| Crystal | Space group | Functional | Volume [Å³ per atom] |
|---|---|---|---|
| HfWN2 | P-6m2, #187 | rev-vdW-DF2 | 12.5 |